trigonal EuCd2P2 (P-3m1, #164) (U: 5, valence: 2) was studied in r2SCAN+U, with Eu²⁺ and U = 5 eV, where its band gap with the 4f electrons by r2SCAN+U equals 0.85 eV.